When a C atom (in C2H6O2Si; bonded to 3 H and O; one of 2 alike) of the adsorbed product of the step O-Si(nPr)(OMe)2* + H → O-Si(OMe)2* + C3H8 (earlier: Si(nPr)(OMe)3 binds at O-H and loses OMe as MeOH) on α-cristobalite SiO2(101) with 4.9 single silanols per nm² (coverage 0.61 per nm²) is calculated with HSE06 ΔSCF on r2SCAN+rVV10 geometries (remark: its lab check passed, but had no case like this; the product may have lower forms), the C 1s XPS binding energy referred to the vacuum level of the surface before adsorption and calibrated to a single measured peak is 292.44 eV.
We ran RPBE ΔSCF on r2SCAN+rVV10 geometries on a C atom (in C2H6FSi; bonded to 3 H and Si; one of 2 alike) of reacted SiMe3F (split into C2H6FSi (on Ru) and CH3 (on Ru)) on pristine Ru(0001) (areal coverage of 0.99 per square nanometer) (remark: its lab check passed, but had no case like this; other products may be lower) and found that its binding energy of the C 1s photoemission line (zero at the Fermi level, calibrated using one measured line) is 283.77 eV.
We ran HSE06 ΔSCF on r2SCAN+rVV10 geometries on a C atom (in C9H21O3Ti; bonded to 3 H and C; one of 6 alike) of the adsorbed product of the step O-H* + Ti(OiPr)4 → O-Ti(OiPr)3* + iPrOH on hydroxylated (-111) surface of monoclinic HfO2 with 2.3 terminal and 2.3 bridging OH groups per nm² (areal coverage of 0.76 per square nanometer) (remark: its lab check passed, but had no case like this; the product may have lower forms) and found that its C 1s XPS binding energy referred to the vacuum level of the surface before adsorption and calibrated to a single measured peak is 289.83 eV.
We ran HSE06 ΔSCF on r2SCAN+rVV10 geometries on a C atom (in C5HF6O2; bonded to H and 2 C) of reacted hexafluoroacetylacetone (enol) (split into C5HF6O2 (on Al) and H (on O)) on bare α-Al2O3(0001) (coverage 0.73 per nm²) (remark: its lab check passed, but had no case like this; other products may be lower; less sure, as electrons probably drifted into a level that the hole pulls down) and found that its C 1s XPS binding energy referred to the vacuum level of the surface before adsorption and calibrated to a single measured peak is 290.92 eV.
When a C atom (bonded to H, C and N; one of 2 alike) of intact adsorbed imidazole on Mo(110), with half a layer of O in threefold hollows (2×1) (coverage 0.89 per nm²) is calculated with PBEsol ΔSCF on r2SCAN+rVV10 geometries (remark: its lab check passed, but had no case like this; at best metastable, as a reacted form is lower), the binding energy of the C 1s photoemission line (zero at the Fermi level, calibrated using one measured line) is 285.57 eV.